SrAu₂Al (#63); r2SCAN meta-GGA; mean atomic volume: 24 Å^3/atom
TiTaC₂ (#166), Mo-for-Ti substitution (site 2 of 3), x_Mo = 8.33%; DFT (PBEsol); DOS near E_F (about ±0.4 eV): 0.295 states/eV per atom
Mg₂B (#164), (112̄0) surface, slab thickness = 6.3 Å; HSE06 hybrid DFT; DOS near E_F (about ±0.2 eV): 0.289 states/eV per atom
Zr₃NiAuCuAl₃ (#143); r2SCAN+SOC; DOS near E_F (about ±0.4 eV): 0.458 states/eV per atom
ZnTa2O6 (P42/mnm), S substituting for O (site 1 of 2), 8.33% S; HSE06 hybrid DFT; a-axis lattice constant: 4.816 Å; c: 9.520 Å; average of the 3 shortest interatomic distances from the doping site: 2.433 Å; per-atom volume change ΔV/V_0: 6.721 %
Hf2Nb2Zn (I4/mmm); HSE06 hybrid DFT; calculated energy band gap: 0.0 eV
ZrRuNiIn (#216), (110) surface, slab thickness = 4.5 Å; r2SCAN meta-GGA; γ_surf: 1.5 J m-2
ZrTi₆Sb₆ (#191); BEEF-vdW; DOS near E_F (about ±0.4 eV): 0.634 states/eV per atom